DFT results

Formula; Symmetry; Method; Magnetic moment [Bohr magnetons per atom]
AlB2-type ZrB2; P6/mmm; r2SCAN; 0.00
NaGaSnS4; I-4; r2SCAN; 0.00
LuIr2Ge2; I4/mmm; r2SCAN+rVV10; 0.00
Zr6Pd11; C2/m; r2SCAN; 0.00
alpha-Sr3(PO4)2; -; r2SCAN+rVV10; 0.00
Cs2HfF6; P-3m1; r2SCAN+rVV10; 0.00
ZrGaP; P4/nmm; r2SCAN+rVV10; 0.00
Ba3Ta6Si4O26; P-62m; r2SCAN; 0.00
MgCuAl2; Cmcm; PBEsol; 0.00
NaMgAlF6; P312; r2SCAN; 0.00
TlBiO2Cl2; Pmma; optB86b-vdW; 0.00
ZnSc2Ga2O7; R3m; r2SCAN; 0.00
Rb3Cu3As2; R-3m; r2SCAN+rVV10; 0.00
RhSbF8; P-1; r2SCAN+rVV10; 0.00
HgIn2S4; P21/m; r2SCAN+rVV10; 0.00
ThNF; Pnma; r2SCAN; 0.00
CsRhPtPb2; C2/m; PBE; 0.00
Ra2BaZrO5; P4/nmm; r2SCAN; 0.00
CsOs2P2; I4/mmm; r2SCAN+rVV10; 0.00
ZrPt6Sn; Fm-3m; r2SCAN; 0.00
ThAu2In; Fm-3m; PBE; 0.00
Zr5Ge3; P63/mcm; r2SCAN; 0.00
Th2CTeSe; P3m1; r2SCAN+D4; 0.00
K4TeI2; P-3m1; r2SCAN+rVV10; 0.00